DFT results

Within HSE06, GaAlS2Se (space group Cm) (-2.4% uniaxial strain along [010]) is found to have a theoretical Eg of 3.01 eV.
SrZnC2O6 (space group R-3) was studied in HSE06+BSE, where its Eb (lowest direct exciton) equals 2.604 eV, its spectral position of the lowest-energy bright exciton equals 5.545 eV and its 589 nm refractive index with excitonic contributions included equals 1.731.
CdBe7S5Se3 (space group P3m1) (+1.5% biaxial strain in the (0001) plane) was studied in r2SCAN, where its length of lattice vector a equals 3.644 Å, its unit-cell edge length c equals 23.73 Å, its crystal density equals 3.485 g/cm³, its average nearest-neighbor distance ⟨dNN⟩ equals 2.169 Å, its minimum first-shell distance around Be equals 2.084 Å and its longest Be–X distance (X = first-shell neighbor) equals 2.243 Å.
Within rev-vdW-DF2, Pb2Se2SnTe (space group P-3m1, No. 164) ((10-10) biaxial strain, ε = +4.5%) is found to have an energy difference ΔE with respect to the unstrained lattice of 27.12 meV atom⁻¹ and an avg. in-plane stress (+ = tension) of 2.907 GPa.
Within HISS, LiC2HO2 (space group P-1, No. 2) ([100] axis strained by +3%, remaining dimensions unchanged) is found to have a theoretical Eg of 5.31 eV.
Sb4Ta (space group C2/c, No. 15) was studied in PET-OMat-S (machine-learned potential), where its K0 equals 55 GPa.
Within PET-MAD-S 1.6 (machine-learned potential), CuHfTa (space group I4mm, No. 107) is found to have a Hill shear modulus of 33.01 GPa, a Hill Young's modulus EH of 91.95 GPa, a C11 of 186.8 GPa, a C12 of 100.9 GPa, a C13 of 139.2 GPa and a C33 of 151.0 GPa.
Within LDA, PbSr2 (space group Fm-3m, No. 225) is found to have a K0 of 28 GPa.
Within r2SCAN+SOC, MoNW (space group Imma, No. 74) is found to have a density of electronic states g(E) within roughly 0.2 eV on either side of the Fermi level of 0.488 states/eV per atom.
Within HSE06, AgAlMg2 (space group P63/mmc, No. 194) (cell parameters taken from Mg2PdAl) is found to have a density of electronic states g(E) within roughly 0.2 eV on either side of the Fermi level of 0.242 states/eV per atom.
AuAg4 (space group Immm) was studied in HISS, where its density of electronic states g(E) within roughly 0.2 eV on either side of the Fermi level equals 0.203 states/eV per atom.
Within WC, SiC (silicon carbide) (space group P42/mnm, No. 136) ((001) biaxial strain, ε = -1.6%) is found to have a theoretical Eg of 1.95 eV. In experiments on unstrained SiC (α, P63mc), the band gap is 3.0 eV (300 K).